Co5Al (space group P-62m) / EAM (force field) / lowest Γ-point phonon frequency excluding acoustic modes (imaginary reported as negative) 160.2 cm⁻¹
Y₂PN₂ (space group I4/mmm, No. 139) / DFT (LDA) / lowest Γ-point phonon frequency excluding acoustic modes (imaginary reported as negative) 107.3 cm⁻¹
SnRuSr₂O₆ (space group P4/mmm, No. 123) / SevenNet-l3i5 (machine-learned potential) / lowest Γ-point phonon frequency excluding acoustic modes (imaginary reported as negative) 33.01 cm⁻¹
ordered Mn₂FeGe₀.₅Si₀.₅ (space group P-4m2, No. 115) / MACE-MPA-0 (machine-learned potential) / lowest Γ-point phonon frequency excluding acoustic modes (imaginary reported as negative) 79.38 cm⁻¹
Li2YSbS4 (space group I-4m2) / MACE-MPA-0 (machine-learned potential) / lowest Γ-point phonon frequency excluding acoustic modes (imaginary reported as negative) -116.4 cm⁻¹
PdFeS₂ (space group P-6m2, No. 187) / MACE-MPA-0 (machine-learned potential) / lowest Γ-point phonon frequency excluding acoustic modes (imaginary reported as negative) 79.88 cm⁻¹
AlCuZr (space group P-62m, No. 189) / DFT-r2SCAN / lowest Γ-point phonon frequency excluding acoustic modes (imaginary reported as negative) 136.3 cm⁻¹
Pt₄HfScSi₂ (space group Amm2, No. 38) / SevenNet-0 (machine-learned potential) / lowest Γ-point phonon frequency excluding acoustic modes (imaginary reported as negative) 42.41 cm⁻¹
Cd₂AgMgTe₄ (space group Ama2, No. 40) / PET-MAD-S 1.6 (machine-learned potential) / lowest Γ-point phonon frequency excluding acoustic modes (imaginary reported as negative) 27.00 cm⁻¹
ordered In₀.₄Al₀.₆P₀.₄Sb₀.₆ (space group R3m, No. 160) / PET-MAD-S 1.6 (machine-learned potential) / lowest Γ-point phonon frequency excluding acoustic modes (imaginary reported as negative) 29.77 cm⁻¹
B₂GaAl₂N₅ (space group I-4m2, No. 119) / PET-OMat-S+D3(BJ) (machine-learned potential) / lowest Γ-point phonon frequency excluding acoustic modes (imaginary reported as negative) 156.8 cm⁻¹
W2MnPd9 (space group P4/mmm) / PET-OMat-S (machine-learned potential) / lowest Γ-point phonon frequency excluding acoustic modes (imaginary reported as negative) 65.77 cm⁻¹
In₅La₄O₁₃ (space group Pbam, No. 55) / DFT-PBEsol / lowest Γ-point phonon frequency excluding acoustic modes (imaginary reported as negative) 40.32 cm⁻¹
Cd₂Nb₅ (space group I4/mmm, No. 139) / PET-OMat-S (machine-learned potential) / lowest Γ-point phonon frequency excluding acoustic modes (imaginary reported as negative) 51.30 cm⁻¹
BiCdKBr₆ (space group P312, No. 149) / DFT-PBEsol / lowest Γ-point phonon frequency excluding acoustic modes (imaginary reported as negative) 23.01 cm⁻¹ / average high-frequency dielectric constant 3.776 / static refractive index n(0) averaged over directions 1.943 / birefringence (ne − no) -0.196
C3H6CrN2O6 (space group P21/m), at 1 GPa / r2SCAN+rVV10 / lowest Γ-point phonon frequency excluding acoustic modes (imaginary reported as negative) 21.11 cm⁻¹